Computed values

CuAu-I-type GaAs0.5Sb0.5, ε_[001] = +1%, uniaxial by GGA-PBE -> energy relative to the unstrained cell 0.522 meV/atom, uniaxial stress, positive in tension 0.639 GPa
2H-WSe2, -1% (0001) biaxial strain by rev-vdW-DF2 -> energy relative to the unstrained cell 2.969 meV/atom, mean in-plane stress, positive in tension -2.305 GPa